| formula | system | theory | remark | result |
|---|---|---|---|---|
| elementary step CHCHCHCHC* + * → CHCHCHC* + CH* on Ir(111) | - | harmonic transition-state theory on RPBE//rev-vdW-DF2 | - | log10(k_f/s⁻¹) at 200 °C 2.8; log10(k_f/s⁻¹) at 300 °C 4.7; log10(k_f/s⁻¹) at 400 °C 6.0; log10 of the reverse rate constant in s⁻¹ at 300 °C, per site at unit coverages 3.3 |
| the reaction TaH2(Cp)* → TaH(Cp)* + H* on N-terminated ε-TaN(10-11) | - | harmonic transition-state theory on r2SCAN+rVV10//rev-vdW-DF2 | the same calculation in rev-vdW-DF2 missed its lab check on barriers; the barrier may be too low, as DFT didn't follow the whole path | log10(k_f/s⁻¹) at 200 °C 6.8; log10(k_f/s⁻¹) at 300 °C 7.9; log10(k_f/s⁻¹) at 400 °C 8.8; log10 of the reverse rate constant in s⁻¹ at 300 °C, per site at unit coverages 7.5 |
| reaction Ru(tmm)* + O* → Ru(CH2C(CH)CH2)* + OH* on Ru(10-11) | tmm: trimethylenemethane | harmonic transition-state theory on rev-vdW-DF2 | this method missed its lab check on barriers | log10 of the forward rate coefficient in s⁻¹ per surface site at 200 °C, for unit coverages of the reactants -0.1; log10 of the forward rate coefficient in s⁻¹ per surface site at 300 °C, for unit coverages of the reactants 2.2; log10 of the forward rate coefficient in s⁻¹ per surface site at 400 °C, for unit coverages of the reactants 3.8; log10 of the reverse rate constant in s⁻¹ at 300 °C, per site at unit coverages 4.6 |
| HCN_ad → CN_ad + H_ad on PtSi (011) (Si-terminated, axes b < a < c) | - | harmonic transition-state theory on optB88-vdW//rev-vdW-DF2 | the same calculation in rev-vdW-DF2 missed its lab check on barriers; the saddle is mainly another motion than the bond's breaking | log10(k_f/s⁻¹) at 200 °C 6.1; log10(k_f/s⁻¹) at 300 °C 7.6; log10(k_f/s⁻¹) at 400 °C 8.6; log10 of the reverse rate constant in s⁻¹ at 300 °C, per site at unit coverages 1.7; log10 of the probability of reaction per surface impingement from the gas at 300 °C -0.2 |
| CO2(ads) → CO(ads) + O(ads) on NiAl(110) with mixed Al/Ni termination | - | harmonic transition-state theory on RPBE//rev-vdW-DF2 | the reactant is unbound in this method, so this means little | log10(k_f/s⁻¹) at 200 °C 7.5; log10(k_f/s⁻¹) at 300 °C 8.6; log10(k_f/s⁻¹) at 400 °C 9.3 |
| loss of one H atom from adsorbed (CH3)3CNH2 to the Cu(111) surface, leaving CH3C(CH2)(CH3)NH2* and H* | - | harmonic transition-state theory on RPBE//rev-vdW-DF2 | - | log10(k_f/s⁻¹) at 200 °C -4.9; log10(k_f/s⁻¹) at 300 °C -1.9; log10(k_f/s⁻¹) at 400 °C 0.2; log10 of the reverse rate constant in s⁻¹ at 300 °C, per site at unit coverages 7.2; log10 of the probability of reaction per surface impingement from the gas at 300 °C -19.7 |
| cleavage of adsorbed cyclo[CH(SiCl)CHCHCHCH] into adsorbed cyclopentadienyl and adsorbed SiCl on the mixed Co/Si-terminated CoSi2(110) surface | - | harmonic transition-state theory on RPBE//rev-vdW-DF2 | - | log10(k_f/s⁻¹) at 200 °C 7.2; log10(k_f/s⁻¹) at 300 °C 8.4; log10(k_f/s⁻¹) at 400 °C 9.3; log10 of the reverse rate constant in s⁻¹ at 300 °C, per site at unit coverages 3.5 |
| Mo(C2H5)I3* + H* → MoI3* + C2H6* on Mo(110) | - | harmonic transition-state theory on rev-vdW-DF2 | this method missed its lab check on barriers; further bonds break past the saddle | log10 of the forward rate coefficient in s⁻¹ per surface site at 200 °C, for unit coverages of the reactants 3.6; log10 of the forward rate coefficient in s⁻¹ per surface site at 300 °C, for unit coverages of the reactants 5.3; log10 of the forward rate coefficient in s⁻¹ per surface site at 400 °C, for unit coverages of the reactants 6.5 |
| reaction H2* → 2 H* on Al-terminated RuAl(100) precovered with 1.9 tmm per nm² | 1.07 nm² cell, tmm: trimethylenemethane | harmonic transition-state theory on RPBE//rev-vdW-DF2 | - | log10(k_f/s⁻¹) at 200 °C 0.9; log10(k_f/s⁻¹) at 300 °C 2.4; log10(k_f/s⁻¹) at 400 °C 3.5; log10 of the reverse rate constant in s⁻¹ at 300 °C, per site at unit coverages 2.8; decadic logarithm of the reactive sticking coefficient at 300 °C in the absence of blocking by the layer -10.0 |
| surface step WBr* + H* → W* + HBr* over Si-terminated WSi2(112) (tetragonal phase) | - | harmonic transition-state theory on rev-vdW-DF2 | this method missed its lab check on barriers; no saddle was found on the path | log10 of the forward rate coefficient in s⁻¹ per surface site at 200 °C, for unit coverages of the reactants -16.3; log10 of the forward rate coefficient in s⁻¹ per surface site at 300 °C, for unit coverages of the reactants -10.9; log10 of the forward rate coefficient in s⁻¹ per surface site at 400 °C, for unit coverages of the reactants -7.1 |
| CH3NCH2* dissociation to CH3NCH* and H* on C54-phase TiSi2(131) with mixed Si/Ti termination (indexed with a < b < c) | - | harmonic transition-state theory on r2SCAN+rVV10//rev-vdW-DF2 | the same calculation in rev-vdW-DF2 missed its lab check on barriers | log10(k_f/s⁻¹) at 200 °C 7.8; log10(k_f/s⁻¹) at 300 °C 8.9; log10(k_f/s⁻¹) at 400 °C 9.6; log10 of the reverse rate constant in s⁻¹ at 300 °C, per site at unit coverages 8.9; log10 of the probability of reaction per surface impingement from the gas at 300 °C 0.0 |
| Ti(NH2)F(ads) → Ti(NH)F(ads) + H(ads) on TiN(100) with mixed N/Ti termination | - | harmonic transition-state theory on r2SCAN+rVV10//rev-vdW-DF2 | the same calculation in rev-vdW-DF2 missed its lab check on barriers; the barrier may be too low, as DFT didn't follow the whole path | log10(k_f/s⁻¹) at 200 °C 4.8; log10(k_f/s⁻¹) at 300 °C 6.2; log10(k_f/s⁻¹) at 400 °C 7.2; log10 of the reverse rate constant in s⁻¹ at 300 °C, per site at unit coverages 9.9 |
| loss of one H atom from adsorbed CH2CHCHCHO to the Rh(111) surface, leaving CH2CHCHCO* and H* | - | harmonic transition-state theory on r2SCAN+rVV10//rev-vdW-DF2 | the same calculation in rev-vdW-DF2 missed its lab check on barriers; the slab's lower magnetic state isn't used | log10(k_f/s⁻¹) at 200 °C 10.9; log10(k_f/s⁻¹) at 300 °C 11.3; log10(k_f/s⁻¹) at 400 °C 11.5; log10 of the reverse rate constant in s⁻¹ at 300 °C, per site at unit coverages 7.3 |
| breakdown of CH3CCHC(CH3)O already adsorbed on Al/Co-terminated CoAl(110) into CH3C(CH)O* and CH3C* | - | harmonic transition-state theory on optB88-vdW//rev-vdW-DF2 | the same calculation in rev-vdW-DF2 missed its lab check on barriers | log10(k_f/s⁻¹) at 200 °C 8.9; log10(k_f/s⁻¹) at 300 °C 9.7; log10(k_f/s⁻¹) at 400 °C 10.3; log10 of the reverse rate constant in s⁻¹ at 300 °C, per site at unit coverages 2.7 |
| the reaction Mo(OH)Cl4* + H* → MoCl4* + H2O* on Si-terminated hexagonal MoSi2(10-11) | - | harmonic transition-state theory on optB88-vdW//rev-vdW-DF2 | the same calculation in rev-vdW-DF2 missed its lab check on barriers; the surface itself rearranges; the saddle is only one stage's, and another may be higher; DFT didn't follow the whole path | log10 of the forward rate coefficient in s⁻¹ per surface site at 200 °C, for unit coverages of the reactants -7.5; log10 of the forward rate coefficient in s⁻¹ per surface site at 300 °C, for unit coverages of the reactants -3.9; log10 of the forward rate coefficient in s⁻¹ per surface site at 400 °C, for unit coverages of the reactants -1.4; log10 of the reverse rate constant in s⁻¹ at 300 °C, per site at unit coverages 5.6 |
| CH2C(CH2)C(CH2)CH2* → CH2C(CH)C(CH2)CH2* + H* on Ru/Si-terminated RuSi(110) with the CsCl structure | - | harmonic transition-state theory on RPBE//rev-vdW-DF2 | - | log10(k_f/s⁻¹) at 200 °C 1.8; log10(k_f/s⁻¹) at 300 °C 3.6; log10(k_f/s⁻¹) at 400 °C 5.0; log10 of the reverse rate constant in s⁻¹ at 300 °C, per site at unit coverages 9.7 |